DFT results

[PBE0-D3(BJ)/SMD//B3LYP-D4] the aqueous cleavage of the Hf-N bond of Hf(OH)3-NH2 (a cluster model of the oxidised surface of a nitride of Hf) by acid hydrolysis with H3O⁺, 3 further explicit waters, etchant at 1 mol/L, hydrolysis (remark: this method missed its lab check; the metal has fewer neighbors than in many solids, so may react far more easily than its film; the metal may hold too few waters; ωB97M-V's barriers on metals are below measured ones): overall free-energy barrier ΔG‡ (25 °C, largest climb from the reactants or any earlier minimum) = 50.1 kJ mol⁻¹, log10 k (Eyring, per bond, k in s⁻¹, 25 °C, 1 M etchant) = 4.0
[RPBE] Sn_2 on the Ru(0001) surface with θ_H = 1 ML in fcc hollows, most stable configuration found, no reaction with the surface (remark: the same calculation in r2SCAN+rVV10 missed its lab check; includes the adatoms' reaction with the surface's H): energy per atom to break the cluster up completely into isolated adatoms on the surface = 0.02 eV, detachment energy of one atom to an isolated adatom = 0.04 eV
[DD-PBE0] fluorine-on-oxygen substitutional defect in InGaZnO4 (amorphous, low density, 5.24 g/cm³) (remark: a learned potential made the glass; not checked against measurements): standard deviation over sites of the Fermi level, counted upwards from the conduction band minimum, at which the ion takes two electrons and parts into a neutral O vacancy and a distant ion (charge +1) = 0.20 eV
[HSE06 on r²SCAN geometries] an extra Mn atom in amorphous HfSiO4, charge 0, mean over cells' lowest sites (remark: not checked against measurements; a learned potential made the glass): dissolution energy with respect to a free Mn atom = -1.75 eV